Computed values

Ca3Ga4Si2 (C2/m), +1% uniaxial strain along [100] / r2SCAN / theoretical band gap: 0.00 eV
VRh3 (Pm-3m), +1.6% biaxial strain in the (001) plane / MS-PBEl / theoretical band gap: 0.00 eV
CoSc2O (R-3m) / r2SCAN / theoretical band gap: 0.00 eV
Bi1 Cu1 Se1 Te1 (R-3m, rhombohedral) / LDA / theoretical band gap: 0.29 eV
cesium indium selenide CsInSe3 (Cc, monoclinic), lattice parameters set to CsAlSe3 values / N12-SX / theoretical band gap: 2.64 eV
sodium octafluorotantalate (C2/c, monoclinic), P = 8 GPa / AM05 / theoretical band gap: 5.14 eV
Ti2Ru7 (Fmmm), +1.5% uniaxial strain along [001] / OFR2 / theoretical band gap: 0.00 eV
lutetium nickel indium silicide Lu2Ni4InSi3 (P-4m2, tetragonal) / r2SCAN / theoretical band gap: 0.00 eV
Al7 As2 P1 Sb4 (R3m, rhombohedral), P = 4 GPa / HSE06 / theoretical band gap: 1.11 eV
EuCuSF (P4/nmm), +2% uniaxial strain along [001] / ωB97X / theoretical band gap: 7.16 eV
Hf-Pd-Sn compound HfPd4Sn3 (R-3m, rhombohedral), lattice parameters set to HfPd4Al3 values / PBEsol+SOC / theoretical band gap: 0.00 eV
ordered Ti0.25Zr0.75S0.25Se1.75 (P3m1, trigonal) / HSE06+D3(BJ) / theoretical band gap: 0.70 eV